First-principles data

* Al-site Ge at the [11̄0] symmetric tilt Σ3 (111) grain boundary in CsCl-type RuAl, solute coverage of one atom per 0.62 nm²: DFT-PBEsol (remark: not checked against measurements) segregation energy from a substitutional site in bulk RuAl (negative if bound) (most stable site) 0.00 eV
* Cu substituting for Al at the coincidence interface of RuAl(110) with Si-terminated 3C-SiC(111), substituting for Al 1.4 Å from the interface plane, one solute atom per 1.64 nm², matched at 13:20 surface cells, rotated by 16.1°, SiC strained by 0.8% and -1.3%: DFT-r2SCAN (remark: not checked against measurements; an idealized interface, with no sites tried inside the SiC; the host has moments that may be an artifact) segregation energy from a substitutional site in bulk RuAl (negative if bound) -0.91 eV